Calculated properties

Ti(0001) slab
functional: PBEsol
remark: the program warned about an electronic state
d-band center of surface-layer Ti relative to the Fermi level: 1.05 eV